At the DD-PBE0 on HSE06 geometries level, C on Si's site in β-Si3N4 [P63/m] (charge -1, spin 1/2, about C1 symmetry, nucleus: N with 2 Si at 1.62 to 1.63 Å, 2.43 Å from the atom with the most spin) (remark: this charge is never the stable one) shows a ¹⁴N isotropic hyperfine coupling constant of 21.1 MHz, a nitrogen-14 anisotropic hyperfine parameter (A∥ − a)/2 of 1.79 MHz, a ¹⁴N nuclear quadrupole coupling constant of 0.89 MHz and an atomic spin population (Voronoi partitioning) of 0.042 electrons.